DFT results

- hcp Ru (20-21)[1-210] symmetric tilt grain boundary containing Mg, one solute atom per 0.72 nm²: RPBE (remark: only its sign in r2SCAN was checked against measurements) Rice-Wang change in the work of separation per solute atom (negative if embrittling) (solute left where the cleavage finds it) -0.81 eV
- α-quartz SiO2(10-10) with 7.6 vicinal silanols per 100 Å², etch step (*O)3SiF + HF(g) + NH3(g) → (*O)2SiF2 + *OH + NH3(g) (HF breaking the Si-O back bond, with NH3 as the proton's relay), 1.31 nm² cell: HSE06-D3(BJ)//r2SCAN+rVV10 with a ωB97M-V cluster correction (remark: not checked against measurements; the reference surface relaxed to a lower form) reaction energy (from the separated reactants to the separated products) 0.17 eV, reaction energy (from the separated reactants to the adsorbed products, before desorption) -0.16 eV
- 4H-SiC, Be on the Si site paired with S on the C site (BeSi–SC), in its lowest form at each charge: HSEsol (remark: not checked against measurements) lowest principal value of the elastic dipole (positive if it expands the crystal) (charge 0) 8.9 eV, middle principal value of the elastic dipole (positive if it expands the crystal) (charge 0) 9.7 eV, highest principal value of the elastic dipole (positive if it expands the crystal) (charge 0) 9.8 eV
- MoC [P-6m2, #187], vacancy-assisted Fe migration, on Mo's site, paired with a vacancy of Mo: DFT-r2SCAN (remark: this method missed its lab check) activation energy of diffusion at a fixed vacancy concentration 2.58 eV
- MFM capacitor at 0 V (ferroelectric: tetragonal P4mm BaTiO3 (001), both electrodes: Pt (001)), 17 cation planes thick, ending in BaO, fcc Pt strained to fit the film, abrupt single-domain model, with La in place of all the outermost cations at its top interface, polarized away from the top interface, at the interface that the polarization points toward: r2SCAN+rVV10 (remark: not checked against measurements) distance from the film's outermost cations to the electrode's first plane 3.14 Å, buckling of the electrode's first plane 0.07 Å, Bader charge of the nearer half of the electrode -1.67 e/nm², mean Bader charge of the film's outermost O -1.23 e, greatest height of the film's O beyond its outermost cations -0.16 Å
- Si0.5Ge0.5(100)-2×1 with one F saturating the dangling bond of each dimer atom, etch step H(g) → H (on the site's neighbour Si), with the surface's Si-Si parted (the first reaction of H• near the Ge-Si back bond of (*Ge)(*Si)(*SiF)GeF), near the site: one Si that starts bonded to Si at 2.34, Si at 2.37, Si at 2.37 and Ge at 2.40 Å, 1.22 nm² cell: HSE06-D3(BJ)//r2SCAN+rVV10 (remark: not checked against measurements; one random arrangement of the alloy) reaction energy (from the separated reactants to the product) -0.97 eV
- diamond-cubic Ge, Cu substitutional (CuGe), at the measured lattice, charge 0, spin 1/2, about Cs symmetry, nucleus: Cu with 4 Ge at 2.30 to 2.38 Å, part of the defect and with the most spin: r2SCAN on HSE06 geometries (remark: not checked against measurements; probably depends on the cell's size; sensitive to the k-mesh; rough, as it's sensitive to the k-mesh) quadrupole coupling eQVzz/h of ⁶³Cu 37.7 MHz
- sapphire (Al2O3), Hf on the Al site paired with Hf on the Al site (HfAl–HfAl), charge 0, spin 1, about Ci symmetry, nucleus: Al with 6 O at 1.84 to 1.99 Å, 3.27 Å from the atom with the most spin, mean of 2 alike: DFT-HSE06 (remark: the ground state is unsure) quadrupole coupling eQVzz/h of ²⁷Al -2.96 MHz, field-gradient asymmetry η 0.54, net spin on the atom (in its Voronoi cell) 0.005 electrons, net s spin on the atom (in its PAW sphere) 0.003 electrons, net d spin on the atom (in its PAW sphere) 0.001 electrons